Simulation summary

Task: estimate the r2SCAN+rVV10 result for Al$_8$BiAs$_7$ in #216.
Answer: formation energy -0.49 eV/atom

Task: estimate the r²SCAN result for Rh$_2$Zn$_5$ in #166.
Answer: formation energy -0.36 eV/atom

Q: What does r²SCAN give for B2 FeCo in #221?
A: The formation energy is -0.22 eV/atom.

Task: estimate the r2SCAN+rVV10 result for ordered Ba$_{0.2}$Sr$_{0.8}$O in #166.
Answer: formation energy -2.99 eV/atom